Task: estimate the DFT (LDA) result for Sc₄AsS₄ [C2/m] (uniaxially strained by +1.5% along [100]).
Answer: calculated Eg 0.00 eV

Q: What does PET-OMat-S (machine-learned potential) give for Np₂Rh₂Zn [P4/mbm]?
A: The bulk modulus B0 is 109 GPa.

Task: estimate the DFT-PBEsol result for NaCu₂VS₄ [P4̄2m] (uniaxially strained by +2.4% along [110], zero transverse strain).
Answer: elastic strain energy 2.361 meV/atom and σ (uniaxial, tension positive) 1.440 GPa

Task: estimate the RPA@r2SCAN result for MgGeTeO₆ [P312].
Answer: E_f -1.86 eV per atom